DFT results

Crystal; Symmetry; System; Functional; Remark; Result
2H-MoTe2; P63/mmc; La on Mo's site, with the pure elements as reservoirs; HSE06; "a hybrid suits this metal reservoir poorly; not checked against measurements"; "defect formation energy at mid-gap -0.29 eV; ground-state defect charge for EF − EV = Eg/2 -1 e; defect formation energy ΔHD,q (q = 0, EF = EV) -0.11 eV; defect formation energy ΔHD,q (q = -1, EF = EV) 0.31 eV; defect formation energy ΔHD,q (q = -2, EF = EV) 1.04 eV; defect formation energy ΔHD,q (q = -3, EF = EV) 2.11 eV"
amorphous mixed oxide of indium, gallium and zinc in the atomic proportions 3:1:2; -; "O vacancy with one H 2.2 Å away (charge 0; as H on metal; the missing O was bonded to 2 In and 1 Ga; the metals nearest to the vacant site are Ga at 1.7 Å, In at 2.0 Å, In at 2.4 Å, Ga at 3.4 Å and Zn at 3.5 Å)"; LAK on r2SCAN geometries; "not checked against measurements; a learned potential made the glass; this form is never the stable one in HSE06"; "In, Ga and H hyperfine-induced ESR width (SD of the full spectrum about its centre) 100.8 mT; rms width of the whole ESR spectrum from In, Ga and H hyperfine coupling with the dominant nucleus omitted 33.3 mT; spin participation ratio (as a fraction of a cell of about 170 atoms) 0.038"
Ru; P63/mmc; ordered substitutional alloy with Te occupying 1/16 of the Ru sites, neutral Ru15Te cell of symmetry P-6m2, in tension along [0001], other stresses relaxed; r²SCAN; run without spin, though a magnetic state lies lower at the highest stress; "lateral strain ε_lat normal to the plane containing the load axis and [2-1-10] at 1% longitudinal tensile strain -0.2 %; lateral strain ε_lat normal to the plane containing the load axis and [2-1-10] at 2.5% longitudinal tensile strain -0.6 %; lateral strain ε_lat normal to the plane containing the load axis and [2-1-10] at 5% longitudinal tensile strain -1.0 %; lateral strain ε_lat normal to the plane containing the load axis and [2-1-10] at 7.5% longitudinal tensile strain -1.5 %; lateral strain ε_lat normal to the plane containing the load axis and [2-1-10] at 8.8% longitudinal tensile strain -1.6 %; lateral strain ε_lat normal to the plane containing the load axis and [2-1-10] at 10% longitudinal tensile strain -1.8 %"
polar o-HfO2 co-doped on the cation sublattice with Al (6.25%) and Mo (3.12%); -; stress-free, one quasi-random Hf29Al2MoO64 cell, single domain, axis 1 the long one and 3 along the polarization as counted from fluorite; r2SCAN+rVV10; "not checked against measurements; uncertain, as one strain is very soft"; "piezoelectric coefficient d33 -2.4 pm/V; piezoelectric coefficient d31 -7.2 pm/V; piezoelectric coefficient d32 -2.1 pm/V; piezoelectric coefficient d15 -6.0 pm/V; piezoelectric coefficient d24 7.7 pm/V"